First-principles data

formula, space group, system, method, remark, result
Hf₂MgC, "P6₃/mmc, no. 194", "neutral Hf-site vacancy, 32-site supercell", HSE06, -, density of states within about 0.4 eV of the Fermi level 0.483 states/eV per atom
A15 IrNb₃, -, "Ir-site Ge, 1 out of 8", HSE06, -, density of states within about 0.4 eV of the Fermi level 0.516 states/eV per atom
LaZrTaN3, P21/m, -, optPBE-vdW, -, density of states within about 0.4 eV of the Fermi level 0.336 states/eV per atom
Ga₂PdLaGe, "C2, no. 5", -, mBEEF, -, density of states within about 0.4 eV of the Fermi level 0.264 states/eV per atom
ordered Sn₀.₆Ge₀.₄, "I-4m2, no. 119", "neutral Sn-site vacancy (site 1 of 3), 30-site supercell", PBEsol, -, density of states within about 0.4 eV of the Fermi level 0.261 states/eV per atom
Ga, "Cmcm, no. 63", -, LDA, -, density of states within about 0.4 eV of the Fermi level 0.361 states/eV per atom
La2FePdO6, R-3, "Pt substituting for Pd, 1 in 4", r²SCAN+rVV10, not the ground state, density of states within about 0.4 eV of the Fermi level 0.128 states/eV per atom; spin polarisation near the Fermi level -95.83 %; net spin moment of the cell 16 μB; largest spin moment on one atom 3.774 μB
Co3CuAl3, R3m, "Hg substituting for Al (next to 6 Al and 6 Co), 16.7% Hg", r2SCAN, -, density of states within about 0.4 eV of the Fermi level 0.621 states/eV per atom; largest spin moment on one atom 1.961 μB